First-principles data

rev-vdW-DF2 run on monoclinic WMo2STe4Se (Cm, No. 8) finished: E_mix (ref. WMo2SSe5 and WMo2STe5, both Cm) = 6.816 meV per atom